Simulation summary

1. amorphous In-Ga-Zn oxide (In:Ga:Zn = 5:1:3), In atom (with a share of the trapped electrons; neighbours O at 2.08, 2.25 and 2.37 Å; nearest metal Zn at 2.81 Å; 2.73 Å from the defect) at interstitial H (charge -1; as a hydroxyl; nearest metals In at 2.3 Å, Zn at 2.5 Å, In at 2.5 Å, In at 2.7 Å and Zn at 3.0 Å): LAK ΔSCF on r2SCAN geometries (remark: not checked against measurements; a learned potential made the glass; metals trap two of the electrons, and in HSE06 such forms are almost never as stable as charge +1; includes a lasting rearrangement of the glass; without the cell's charged background, about 0.2 eV higher per unit of positive charge) In 3d BE shift vs. mean In BE of the defect-free film -0.04 eV
2. Mn diffusion in bulk hcp Ru: RPBE (remark: the same calculation in r2SCAN missed its lab check) activation energy for diffusion (including any defect formation energy) 4.63 eV